DFT results

gallium nitride, Cd–In defect pair (Cd_Ga–In_Ga), charge +1, spin 1, about C1 symmetry, nucleus: Cd with 4 N at 2.11 to 2.20 Å, part of the defect, 2.19 Å from the atom with the most spin / DD-PBE0 on HSE06 geometries (remark: the isotropic part lacks core polarization) / isotropic part of the hyperfine interaction with cadmium-111: 356 MHz / axial hyperfine parameter b of ¹¹¹Cd (defined by A∥ = a + 2b): 18.0 MHz